Calculations on BiMgZnInO6 (Pna21) with r²SCAN yield a bulk modulus of 140 GPa.